HSEsol run on Y4Ru4Ga (C2/m) finished: density of states within about 0.4 eV of the Fermi level = 0.548 states/eV per atom
DFT (r2SCAN) run on InGa3Al2P6 (C2), neutral P interstitial, 36-atom cell, from the pure elements finished: defect formation energy = 3.24 eV
DFT-PBEsol run on InTe (Fm-3m), Ag substituting for In, 1 in 16 finished: density of states within about 0.4 eV of the Fermi level = 0.385 states/eV per atom
hybrid DFT (HSE06) run on Rb2CoO3 (Cmce), (110) surface, 7.8 Å film (remark: not the ground state) finished: largest spin moment on one atom = 2.776 μB
DFT-PBEsol run on Mn3Fe4Co2Ni (Pmmm), (110) surface, 4.0 Å film (remark: doubtful) finished: density of states within about 0.2 eV of the Fermi level = 1.213 states/eV per atom, spin polarisation near the Fermi level = -34.37 %, largest spin moment on one atom = 3.565 μB
HSE06+SOC run on ordered HfS1.75Se0.25, two-dimensional crystal finished: electron affinity = 4.93 eV
rev-vdW-DF2 run on Ba2Y2Bi2S(100) surface (I4/mmm), 12.9 Å thick film finished: work function = 2.81 eV
DFT-PBEsol run on Rb2PtH6(110) surface (Fm-3m), 6.0 Å thick film finished: ionization potential = 5.36 eV
DFT (LDA) run on GaAl2C(10-10) surface (P6_3/mmc), 7.9 Å thick film (remark: doubtful: it includes the strain energy of another functional's geometry) finished: surface energy = 1.58 J/m²
hybrid DFT (HSE06) run on KAuC2 (P4/mmm), Ag substituting for Au, 1 in 8 finished: substitution energy = 0.72 eV
optB88-vdW run on Fe5B2Si (Fmmm) finished: density of states within about 0.4 eV of the Fermi level = 0.947 states/eV per atom, spin polarisation near the Fermi level = -40.23 %, largest spin moment on one atom = 1.798 μB
PET-OMAD-S (machine-learned potential) run on Ta5Ti6NbAl12 (I4/mmm) finished: volume = 16.1 Å³ per atom
DFT-PBEsol run on D0c Pt3Al, arsenic dopant on an aluminum site, substituted fraction x = 1/8 finished: density of states within about 0.4 eV of the Fermi level = 0.475 states/eV per atom
SCAN run on Si2PN (P2/m) finished: median energy of the optical transitions = 4.603 eV
DFT-PBEsol run on Fe2Ir5Ni2(110) surface (C2/m), 10.6 Å thick film (remark: not the ground state) finished: density of states within about 0.2 eV of the Fermi level = 1.364 states/eV per atom, spin polarisation near the Fermi level = 1.86 %, largest spin moment on one atom = 2.789 μB
PBEsol+D3 run on ordered Mg0.75Hg0.25Te (P-43m) finished: energy of formation = -0.62 eV per atom
DFT (r2SCAN) run on Ru5Rh(001) surface (C2/m), 8.5 Å thick film finished: density of states within about 0.2 eV of the Fermi level = 1.185 states/eV per atom
DFT (r2SCAN) run on Pd6Cu2Ge (P-62m), neutral copper on the palladium site (13-fold site), supercell of 27 atoms finished: mean outward shift of the defect site's first shell of neighbours = -0.026 Å, largest shift of a host atom = 0.077 Å
rev-vdW-DF2 run on Hf2ZrSnS8 (Pm), two-dimensional crystal, 1L finished: hole mass (harmonic mean over directions) = 0.382 m_e
DFT-PBEsol run on La5PtZn4 (P4/mmm) finished: density of states within about 0.2 eV of the Fermi level = 0.961 states/eV per atom
hybrid DFT (HSE06) run on BaCrS2 (P4/nmm), (100) surface, 9.1 Å film finished: net moment = 1.00 μB per atom
hybrid DFT (HSE06) run on SrPdAgSi2 (I-4m2), barium dopant on a strontium site, substituted fraction x = 1/5 finished: density of states within about 0.4 eV of the Fermi level = 0.346 states/eV per atom
DFT (r2SCAN) run on La4AsPTe2 (Pmm2) finished: transverse speed of sound in a polycrystal = 2.433 km/s, elastic Debye temperature = 255.0 K
r2SCAN+SOC run on Y2HfN3(10-10) surface (P-3m1), 8.6 Å thick film finished: calculated band gap = 0.00 eV